Simulation summary

When neutral H at an interstitial site in orthorhombic ordered Cs₀.₅Na₀.₅C [Pbcm] (periodic cell with 32 atoms) is calculated with MGGAC, the calculated widest gap near the Fermi level is 3.364 eV and the calculated gap between filled and empty levels is 0.072 eV.